DFT results

We ran r2SCAN + T-matrix on Sb<sub>Ga</sub> in rhombohedral ZnInGaO<sub>4</sub> in R3m, rhombohedral (ordered model, q = +2) (remark: not checked against measurements; the defect's scattering is probably a little low; a charged defect's resonance can depend on the cell's size; the real, disordered material conducts heat much less well) and found that its lowest phonon resonance frequency (sharp or broad resonance) in the scattering phase shifts is 4.1 THz.